{"formula": "NbSi2", "sg": "P6222", "case": "W solute, chemical potentials bounded by the elemental phases or spontaneous vacancy formation, competing compounds not considered", "xc": "r2SCAN", "remark": "this method missed its lab check", "equilibrium E_a for Nb-vacancy-assisted diffusion from the ground-state site, Nb-rich [eV]": 9.22, "Si-rich equilibrium activation enthalpy of diffusion via V_Nb, with its most stable site as the zero of energy [eV]": 7.62}
{"formula": "NbN", "sg": "P-6m2", "case": "Pd solute, chemical potentials bounded by the elemental phases or spontaneous vacancy formation, competing compounds not considered", "xc": "r2SCAN", "remark": "this method missed its lab check", "equilibrium E_a for Nb-vacancy-assisted diffusion from the ground-state site, Nb-rich [eV]": 5.65, "N-rich equilibrium activation enthalpy of diffusion via V_Nb, with its most stable site as the zero of energy [eV]": 3.00}
{"formula": "Nb4N3", "sg": "I4/mmm", "case": "La solute, chemical potentials bounded by the elemental phases or spontaneous vacancy formation, competing compounds not considered", "xc": "RPBE on r²SCAN geometries", "remark": "the same calculation in r2SCAN missed its lab check", "equilibrium E_a for Nb-vacancy-assisted diffusion from the ground-state site, Nb-rich [eV]": 4.37, "N-rich equilibrium activation enthalpy of diffusion via V_Nb, with its most stable site as the zero of energy [eV]": 3.00}
{"formula": "Nb2N", "sg": "P-31m", "case": "Ga solute, chemical potentials bounded by the elemental phases or spontaneous vacancy formation, competing compounds not considered", "xc": "optB86b-vdW on r²SCAN geometries", "remark": "the same calculation in r2SCAN missed its lab check", "equilibrium E_a for Nb-vacancy-assisted diffusion from the ground-state site, Nb-rich [eV]": 5.80, "N-rich equilibrium activation enthalpy of diffusion via V_Nb, with its most stable site as the zero of energy [eV]": 4.23}
{"formula": "NbC", "sg": "Fm-3m", "case": "La solute, chemical potentials bounded by the elemental phases or spontaneous vacancy formation, competing compounds not considered", "xc": "r2SCAN", "remark": "this method missed its lab check; may not be converged with the cell's size; this route is in doubt", "equilibrium E_a for Nb-vacancy-assisted diffusion from the ground-state site, Nb-rich [eV]": 6.89, "C-rich equilibrium activation enthalpy of diffusion via V_Nb, with its most stable site as the zero of energy [eV]": 6.82}